First-principles data

GGA-PBEsol run on Pt2NiAg2Cu7 in Pmmm, -3.6% biaxial strain in the (001) plane finished: theoretical E_gap = 0.00 eV
GGA-PBE run on Hf2CN in C2/m, R-3m order finished: density of states within about 0.4 eV of the Fermi energy = 0.229 states/eV per atom, energy per atom referenced to the C2/m atomic arrangement = -7.311 meV/atom